* AgCdBi (space group C2/m, no. 12): r²SCAN mean distance from the Cd site to its 8 nearest neighbours 2.965 Å